Calculated properties

AMSET without the carriers' screening of phonons (r²SCAN's bands fitted to HSE06's, with spin-orbit coupling) run on Ag2ZnGeTe4 (space group Pc), temperature: 900, bands: hse06, carriers: holes, doping: 19 finished: μh (AMSET, 900 K) = 35 cm2/V·s, hole mobility μh at 900 K along the second-highest-mobility axis (AMSET) = 33 cm2/V·s, relative contribution of polar optical phonons to hole scattering in the pure crystal at 900 K = 87 %, hole POP scattering rate at 900 K (undoped crystal) = 69.5 per ps, hole mobility at p = 10¹⁹ cm⁻³ and 900 K (AMSET) = 30 cm2/V·s, electrical conductivity σ computed with AMSET for 10¹⁹ cm⁻³ hole doping at 900 K = 48 S/cm
AMSET without the carriers' screening of phonons (r²SCAN's bands fitted to HSE06's, with spin-orbit coupling) run on Cu2BeGeS4 (space group #121) finished: μh (AMSET, 900 K) = 16 cm2/V·s, p-type PF_max (AMSET, 900 K) = 22.8 μW/(cm K²), Seebeck coefficient calculated with AMSET at 900 K and a hole concentration of 10¹⁹ cm⁻³ = 495 uV/K, peak p-type ZT at 900 K with an assumed lattice thermal conductivity = 1.13, hole mobility μh at 900 K along the second-highest-mobility axis (AMSET) = 15 cm2/V·s, hole POP scattering rate at 900 K (undoped crystal) = 115.4 per ps
AMSET without the carriers' screening of phonons (r²SCAN's bands fitted to HSE06's, with spin-orbit coupling) run on ThCoSb (space group F-43m), temperature: 900, bands: hse06, carriers: holes, doping: 19 finished: μh (AMSET, 900 K) = 10 cm2/V·s, hole mobility μh at 900 K along the second-highest-mobility axis (AMSET) = 10 cm2/V·s, relative contribution of polar optical phonons to hole scattering in the pure crystal at 900 K = 94 %, hole POP scattering rate at 900 K (undoped crystal) = 145.6 per ps, hole mobility at p = 10¹⁹ cm⁻³ and 900 K (AMSET) = 10 cm2/V·s, electrical conductivity σ computed with AMSET for 10¹⁹ cm⁻³ hole doping at 900 K = 16 S/cm
AMSET without the carriers' screening of phonons (r²SCAN's bands fitted to HSE06's, with spin-orbit coupling) run on Zr7I6Br8 (space group #146), temperature: 900, bands: hse06, carriers: holes, doping: 19 finished: μh (AMSET, 900 K) = 169 cm2/V·s, hole mobility μh at 900 K along the second-highest-mobility axis (AMSET) = 253 cm2/V·s, relative contribution of polar optical phonons to hole scattering in the pure crystal at 900 K = 65 %, hole POP scattering rate at 900 K (undoped crystal) = 9.6 per ps, hole mobility at p = 10¹⁹ cm⁻³ and 900 K (AMSET) = 58 cm2/V·s, electrical conductivity σ computed with AMSET for 10¹⁹ cm⁻³ hole doping at 900 K = 93 S/cm
AMSET without the carriers' screening of phonons (r²SCAN's bands fitted to HSE06's, with spin-orbit coupling) run on half-Heusler ThRhSb, temperature: 900, bands: hse06, carriers: holes, doping: 19 finished: μh (AMSET, 900 K) = 31 cm2/V·s, hole mobility μh at 900 K along the second-highest-mobility axis (AMSET) = 31 cm2/V·s, relative contribution of polar optical phonons to hole scattering in the pure crystal at 900 K = 94 %, hole POP scattering rate at 900 K (undoped crystal) = 89.8 per ps, hole mobility at p = 10¹⁹ cm⁻³ and 900 K (AMSET) = 29 cm2/V·s, electrical conductivity σ computed with AMSET for 10¹⁹ cm⁻³ hole doping at 900 K = 46 S/cm
AMSET without the carriers' screening of phonons (r²SCAN's bands fitted to HSE06's, with spin-orbit coupling) run on Mg2GeSe4 (space group #62) finished: μh (AMSET, 900 K) = 2 cm2/V·s, p-type PF_max (AMSET, 900 K) = 3.7 μW/(cm K²), Seebeck coefficient calculated with AMSET at 900 K and a hole concentration of 10¹⁹ cm⁻³ = 507 uV/K, peak p-type ZT at 900 K with an assumed lattice thermal conductivity = 0.29, hole mobility μh at 900 K along the second-highest-mobility axis (AMSET) = 1 cm2/V·s, hole POP scattering rate at 900 K (undoped crystal) = 477.1 per ps
AMSET without the carriers' screening of phonons (r²SCAN's bands fitted to HSE06's, with spin-orbit coupling) run on Li2Ti2CoIrSi2 (space group #122), temperature: 900, bands: hse06, carriers: holes, doping: 19 finished: μh (AMSET, 900 K) = 5 cm2/V·s, hole mobility μh at 900 K along the second-highest-mobility axis (AMSET) = 6 cm2/V·s, relative contribution of polar optical phonons to hole scattering in the pure crystal at 900 K = 96 %, hole POP scattering rate at 900 K (undoped crystal) = 151.4 per ps, hole mobility at p = 10¹⁹ cm⁻³ and 900 K (AMSET) = 5 cm2/V·s, electrical conductivity σ computed with AMSET for 10¹⁹ cm⁻³ hole doping at 900 K = 7 S/cm
AMSET without the carriers' screening of phonons (r²SCAN's bands fitted to HSE06's, with spin-orbit coupling) run on LiTiIrSi (space group F-43m), temperature: 900, bands: hse06, carriers: holes, doping: 19 finished: μh (AMSET, 900 K) = 10 cm2/V·s, hole mobility μh at 900 K along the second-highest-mobility axis (AMSET) = 10 cm2/V·s, relative contribution of polar optical phonons to hole scattering in the pure crystal at 900 K = 94 %, hole POP scattering rate at 900 K (undoped crystal) = 129.8 per ps, hole mobility at p = 10¹⁹ cm⁻³ and 900 K (AMSET) = 10 cm2/V·s, electrical conductivity σ computed with AMSET for 10¹⁹ cm⁻³ hole doping at 900 K = 16 S/cm
AMSET without the carriers' screening of phonons (r²SCAN's bands fitted to HSE06's, with spin-orbit coupling) run on In3S2 (space group #12), temperature: 900, bands: hse06, carriers: holes, doping: 19 finished: μh (AMSET, 900 K) = 4 cm2/V·s, hole mobility μh at 900 K along the second-highest-mobility axis (AMSET) = 3 cm2/V·s, relative contribution of polar optical phonons to hole scattering in the pure crystal at 900 K = 83 %, hole POP scattering rate at 900 K (undoped crystal) = 425.9 per ps, hole mobility at p = 10¹⁹ cm⁻³ and 900 K (AMSET) = 4 cm2/V·s, electrical conductivity σ computed with AMSET for 10¹⁹ cm⁻³ hole doping at 900 K = 6 S/cm
AMSET without the carriers' screening of phonons (r²SCAN's bands fitted to HSE06's, with spin-orbit coupling) run on Na3HTe (space group Pm-3m), temperature: 900, bands: hse06, carriers: holes, doping: 19 finished: μh (AMSET, 900 K) = 1 cm2/V·s, hole mobility μh at 900 K along the second-highest-mobility axis (AMSET) = 1 cm2/V·s, relative contribution of polar optical phonons to hole scattering in the pure crystal at 900 K = 94 %, hole POP scattering rate at 900 K (undoped crystal) = 1071.6 per ps, hole mobility at p = 10¹⁹ cm⁻³ and 900 K (AMSET) = 1 cm2/V·s, electrical conductivity σ computed with AMSET for 10¹⁹ cm⁻³ hole doping at 900 K = 2 S/cm
AMSET without the carriers' screening of phonons (r²SCAN's bands fitted to HSE06's, with spin-orbit coupling) run on La3Cu3BiSb3 (space group #161), temperature: 900, bands: hse06, carriers: holes, doping: 19 finished: μh (AMSET, 900 K) = 41 cm2/V·s, hole mobility μh at 900 K along the second-highest-mobility axis (AMSET) = 38 cm2/V·s, relative contribution of polar optical phonons to hole scattering in the pure crystal at 900 K = 94 %, hole POP scattering rate at 900 K (undoped crystal) = 46.1 per ps, hole mobility at p = 10¹⁹ cm⁻³ and 900 K (AMSET) = 38 cm2/V·s, electrical conductivity σ computed with AMSET for 10¹⁹ cm⁻³ hole doping at 900 K = 232 S/cm
AMSET without the carriers' screening of phonons (r²SCAN's bands fitted to HSE06's, with spin-orbit coupling) run on Ag2MgGeS4 (space group #121), temperature: 900, bands: hse06, carriers: holes, doping: 19 finished: μh (AMSET, 900 K) = 2 cm2/V·s, hole mobility μh at 900 K along the second-highest-mobility axis (AMSET) = 2 cm2/V·s, relative contribution of polar optical phonons to hole scattering in the pure crystal at 900 K = 89 %, hole POP scattering rate at 900 K (undoped crystal) = 346.7 per ps, hole mobility at p = 10¹⁹ cm⁻³ and 900 K (AMSET) = 2 cm2/V·s, electrical conductivity σ computed with AMSET for 10¹⁹ cm⁻³ hole doping at 900 K = 3 S/cm
AMSET without the carriers' screening of phonons (r²SCAN's bands fitted to HSE06's, with spin-orbit coupling) run on HgZnTe2 (space group P-4m2) finished: μh (AMSET, 900 K) = 16 cm2/V·s, p-type PF_max (AMSET, 900 K) = 14.4 μW/(cm K²), Seebeck coefficient calculated with AMSET at 900 K and a hole concentration of 10¹⁹ cm⁻³ = 403 uV/K, peak p-type ZT at 900 K with an assumed lattice thermal conductivity = 0.74, hole mobility μh at 900 K along the second-highest-mobility axis (AMSET) = 16 cm2/V·s, hole POP scattering rate at 900 K (undoped crystal) = 187.6 per ps
AMSET, without screening, in r²SCAN with spin-orbit coupling run on BaSbTe3 (space group #19), temperature: 900, carriers: holes, doping: 19 finished: μh (AMSET, 900 K) = 3 cm2/V·s, Seebeck coefficient calculated with AMSET at 900 K and a hole concentration of 10¹⁹ cm⁻³ = 431 uV/K, p-type PF_max (AMSET, 900 K) = 3.6 μW/(cm K²)
AMSET without the carriers' screening of phonons (r²SCAN's bands fitted to HSE06's, with spin-orbit coupling) run on La3Cu3Bi4 (space group #220), temperature: 900, bands: hse06, carriers: holes, doping: 19 finished: μh (AMSET, 900 K) = 61 cm2/V·s, hole mobility μh at 900 K along the second-highest-mobility axis (AMSET) = 61 cm2/V·s, relative contribution of polar optical phonons to hole scattering in the pure crystal at 900 K = 95 %, hole POP scattering rate at 900 K (undoped crystal) = 33.1 per ps, hole mobility at p = 10¹⁹ cm⁻³ and 900 K (AMSET) = 58 cm2/V·s, electrical conductivity σ computed with AMSET for 10¹⁹ cm⁻³ hole doping at 900 K = 475 S/cm
AMSET without the carriers' screening of phonons (r²SCAN's bands fitted to HSE06's, with spin-orbit coupling) run on CuAuGaAlTe4 (space group #82), temperature: 900, bands: hse06, carriers: holes, doping: 19 finished: μh (AMSET, 900 K) = 40 cm2/V·s, hole mobility μh at 900 K along the second-highest-mobility axis (AMSET) = 38 cm2/V·s, relative contribution of polar optical phonons to hole scattering in the pure crystal at 900 K = 90 %, hole POP scattering rate at 900 K (undoped crystal) = 72.8 per ps, hole mobility at p = 10¹⁹ cm⁻³ and 900 K (AMSET) = 34 cm2/V·s, electrical conductivity σ computed with AMSET for 10¹⁹ cm⁻³ hole doping at 900 K = 55 S/cm
AMSET without the carriers' screening of phonons (r²SCAN's bands fitted to HSE06's, with spin-orbit coupling) run on monoclinic Ga2Se3 finished: μh (AMSET, 900 K) = 3 cm2/V·s, Seebeck coefficient calculated with AMSET at 900 K and a hole concentration of 10¹⁹ cm⁻³ = 470 uV/K, hole mobility μh at 900 K along the second-highest-mobility axis (AMSET) = 2 cm2/V·s, hole POP scattering rate at 900 K (undoped crystal) = 375.1 per ps, relative contribution of polar optical phonons to hole scattering in the pure crystal at 900 K = 90 %, thermoelectric power factor (PF) anisotropy ratio, best/worst axis, with hole doping optimized for the best axis (AMSET, T = 900 K) = 6.4
AMSET without the carriers' screening of phonons (r²SCAN's bands fitted to HSE06's, with spin-orbit coupling) run on AgIn(SeO4)2 (space group #12) finished: μh (AMSET, 900 K) = 0.0 cm2/V·s, p-type PF_max (AMSET, 900 K) = 0.2 μW/(cm K²), Seebeck coefficient calculated with AMSET at 900 K and a hole concentration of 10¹⁹ cm⁻³ = 611 uV/K, peak p-type ZT at 900 K with an assumed lattice thermal conductivity = 0.02, hole mobility μh at 900 K along the second-highest-mobility axis (AMSET) = 0.0 cm2/V·s, hole POP scattering rate at 900 K (undoped crystal) = 3307.4 per ps
AMSET without the carriers' screening of phonons (r²SCAN's bands fitted to HSE06's, with spin-orbit coupling) run on half-Heusler ZrPtSn, temperature: 900, bands: hse06, carriers: holes, doping: 19 finished: μh (AMSET, 900 K) = 27 cm2/V·s, hole mobility μh at 900 K along the second-highest-mobility axis (AMSET) = 27 cm2/V·s, relative contribution of polar optical phonons to hole scattering in the pure crystal at 900 K = 91 %, hole POP scattering rate at 900 K (undoped crystal) = 64.5 per ps, hole mobility at p = 10¹⁹ cm⁻³ and 900 K (AMSET) = 25 cm2/V·s, electrical conductivity σ computed with AMSET for 10¹⁹ cm⁻³ hole doping at 900 K = 39 S/cm
AMSET without the carriers' screening of phonons (r²SCAN's bands fitted to HSE06's, with spin-orbit coupling) run on ordered AgInTe1.5Se0.5 (space group #5), temperature: 900, bands: hse06, carriers: holes, doping: 19 finished: μh (AMSET, 900 K) = 18 cm2/V·s, hole mobility μh at 900 K along the second-highest-mobility axis (AMSET) = 17 cm2/V·s, relative contribution of polar optical phonons to hole scattering in the pure crystal at 900 K = 89 %, hole POP scattering rate at 900 K (undoped crystal) = 124.8 per ps, hole mobility at p = 10¹⁹ cm⁻³ and 900 K (AMSET) = 16 cm2/V·s, electrical conductivity σ computed with AMSET for 10¹⁹ cm⁻³ hole doping at 900 K = 26 S/cm
AMSET without the carriers' screening of phonons (r²SCAN's bands fitted to HSE06's, with spin-orbit coupling) run on CaAg2GeTe4 (space group #121), temperature: 900, bands: hse06, carriers: holes, doping: 19 finished: μh (AMSET, 900 K) = 11 cm2/V·s, hole mobility μh at 900 K along the second-highest-mobility axis (AMSET) = 11 cm2/V·s, relative contribution of polar optical phonons to hole scattering in the pure crystal at 900 K = 85 %, hole POP scattering rate at 900 K (undoped crystal) = 149.3 per ps, hole mobility at p = 10¹⁹ cm⁻³ and 900 K (AMSET) = 10 cm2/V·s, electrical conductivity σ computed with AMSET for 10¹⁹ cm⁻³ hole doping at 900 K = 16 S/cm
AMSET without the carriers' screening of phonons (r²SCAN's bands fitted to HSE06's, with spin-orbit coupling) run on YBi3Te6 (space group #166), temperature: 900, bands: hse06, carriers: holes, doping: 19 finished: μh (AMSET, 900 K) = 4 cm2/V·s, hole mobility μh at 900 K along the second-highest-mobility axis (AMSET) = 5 cm2/V·s, relative contribution of polar optical phonons to hole scattering in the pure crystal at 900 K = 91 %, hole POP scattering rate at 900 K (undoped crystal) = 291.7 per ps, hole mobility at p = 10¹⁹ cm⁻³ and 900 K (AMSET) = 4 cm2/V·s, electrical conductivity σ computed with AMSET for 10¹⁹ cm⁻³ hole doping at 900 K = 10 S/cm